Computed values

At the r²SCAN level, an O vacancy in amorphous InGaZnO4 (cooled at 270 K/ps) (mean over sites, Fermi level at the conduction band minimum, against ½O2) (remark: a learned potential made the glass; not checked against measurements; some of its traps are shallow in r2SCAN, and may ionise in a larger cell) shows a formation energy (charge 0) of 3.66 eV. At the HISS level, a-In-Ga-Zn-O (In:Ga:Zn = 3:1:1) containing an O_i defect (at a site where it rests at charge 0 as a peroxide ion, with O bonded to In at 2.23 Å, In at 2.26 Å, and O bonded to In at 2.08 Å, Ga at 2.14 Å, Fermi level at the conduction band minimum, against ½O2) (remark: a learned potential made the glass; not checked against measurements, and a related check on crystals missed; one site in one model) shows a formation energy (charge 0) of 0.45 eV and a formation energy (charge -2) of -0.85 eV. According to HISS, a-In-Ga-Zn-O (In:Ga:Zn = 2:3:1) containing an F_i defect (site occupied as fluoride at defect charge -1, F bound 1.99 Å from Ga and 2.10 Å from In, electron chemical potential at the CBM, ½F<sub>2</sub> reference state) (remark: a learned potential made the glass; not checked against measurements; one site in one model) has a formation energy (charge -1) of -3.62 eV. According to RPBE//rev-vdW-DF2, Ru(cyclo[CH<sub>2</sub>CHCHCHCHCH])(CO)<sub>3</sub> on Ru(10-11) (remark: the same calculation in rev-vdW-DF2 missed its lab check; some starts fell apart, so it may be short-lived) has a formation energy (against Ru(s), CH4(g), H2O(g) and H2(g)) of 11.58 eV. According to HISS, an N vacancy near the heterointerface of Al<sub>0.25</sub>Ga<sub>0.75</sub>N grown pseudomorphically on GaN(0001) (1.6 Å into the Al0.25Ga0.75N from interface 2, the N face, (000-1), of GaN against Al0.25Ga0.75N, at a site bonded to 1 Al + 3 Ga, Fermi level at the VBM of GaN, against N2 molecules) (remark: one site in one model; not checked against measurements) has a formation energy (charge +3) of -0.22 eV, a formation energy (charge +2) of 0.68 eV, a formation energy (charge +1) of 1.51 eV, a formation energy (charge 0) of 5.12 eV and a formation energy (charge -1) of 8.90 eV. At the optB88-vdW//rev-vdW-DF2 level, cyclo-BBB adsorbed on Mo(110) (remark: the same calculation in rev-vdW-DF2 missed its lab check) shows a formation energy (against BH3(g) and H2(g)) of -2.58 eV. At the HISS level, oxygen vacancy (V_O) in the vicinity of the Al<sub>2</sub>O<sub>3</sub>/GaN(0001) interface (1.1 Å into the amorphous Al2O3 from interface 1, the Ga face, (0001), of GaN against Al2O3, at a site bonded to 2 Al + 1 Ga, Fermi level at the VBM of GaN, against O2 molecules) (remark: one site in one model; includes a wider rearrangement of the stack; a lower structure may be missing; not checked against measurements) shows a formation energy (charge +2) of 0.17 eV. According to RPBE//rev-vdW-DF2, OH adsorbed on Al/Rh-terminated RhAl(110) (remark: the same calculation in rev-vdW-DF2 missed its lab check) has a formation energy (against H2O(g) and H2(g)) of -0.18 eV. According to RPBE//rev-vdW-DF2, ScCl adsorbed on (111)-oriented, Al/Sc-terminated Al<sub>3</sub>Sc after predeposition of 13.8 Al atoms per nm² (surface cell area 1.16 nm²) (remark: the same calculation in rev-vdW-DF2 missed its lab check on clean surfaces) has a formation energy (against Sc(s), HCl(g) and H2(g)) of -1.81 eV and a change in adsorption energy from the clean surface (positive if weaker) of 0.17 eV. At the rev-vdW-DF2 level, adsorbed Mo(NH<sub>3</sub>)Cl<sub>3</sub> on β-phase Mo<sub>2</sub>N(001) with a mixed Mo–N termination (remark: this method missed its lab check; some starts fell apart, so it may be short-lived) shows a formation energy (against Mo(s), HCl(g), NH3(g) and H2(g)) of -5.62 eV. According to rev-vdW-DF2, SiH<sub>2</sub>SiH<sub>2</sub> on Si-terminated C54-TiSi<sub>2</sub>(111) (remark: this method missed its lab check) has a formation energy (against SiH4(g) and H2(g)) of -0.56 eV. According to r2SCAN+rVV10//rev-vdW-DF2, O-precovered Ir(111) (9.7 O per nm²) with adsorbed OH (surface cell area 1.03 nm²) (remark: the same calculation in rev-vdW-DF2 missed its lab check on clean surfaces; the layer rearranges into a higher form than its reference, and a lower one may exist; the search may have missed a lower arrangement of the layer) has a formation energy (against H2O(g) and H2(g)) of 0.61 eV and a change in adsorption energy from the clean surface (positive if weaker) of 0.51 eV.